Calculations on H on As's site in zinc-blende GaAs (space group F-43m) (charge -2, H relaxed off the site, like an interstitial beside a vacancy) with PBEsol (remark: from a small supercell, whose images affect the defect strongly; rough, as it relaxed to another structure than r2SCAN's; that move may be an artifact of one k-point; rough, as its distortion may be an artifact of one k-point) yield a shortest H–Ga distance among the neighbors of H and of its initial site of 1.62 Å, a H–Ga distance for the 2nd nearest Ga atom among the neighbors of H and of its initial site of 2.15 Å, a hydrogen–gallium separation (3rd closest Ga atom neighbouring H or its initial position) of 2.66 Å, a distance r(H–Ga) to the 4th nearest Ga (counting atoms neighbouring H or its site before relaxation) of 2.81 Å and a shortest H–As distance among the neighbors of H and of its initial site of 3.17 Å.

With PBEsol, we obtain for Ag_6 on clean distorted-cubic TaN(100) (prior to any reaction with the substrate) (remark: the same calculation in r2SCAN+rVV10 missed its lab check; a soft, vacancy-free slab, unlike the real crystal) an energy of the heaped or upright form less the flat-lying form of 0.43 eV.

With r²SCAN + transition-state theory, we obtain for interstitial hydrogen in amorphous indium gallium zinc oxide (In:Ga:Zn = 3:2:1) (174-atom supercell, sample 4) (remark: a learned potential made the glass; not checked against measurements) a proton diffusivity relative to that of the deuteron at 100 °C of 1.1, a proton diffusivity relative to that of the deuteron at 200 °C of 1.1, a proton diffusivity relative to that of the deuteron at 300 °C of 1.1 and a proton diffusivity relative to that of the deuteron at 400 °C of 1.2.

With ωB97M-V/SMD//B3LYP-D4 with no outer waters, we obtain for [In(NH3)2(OH)(H2O)3]²⁺(aq) (dist. oct., spin mult. 1) an IAO charge on In of 1.65 e, a mean charge on an ammine (NH3) ligand from intrinsic atomic orbital analysis of 0.25 e, a mean q_IAO per H₂O ligand of 0.16 e, an intrinsic atomic orbital (IAO) charge of the hydroxo ligand of -0.63 e and a most positive IAO partial charge among the hydrogen atoms of 0.438 e.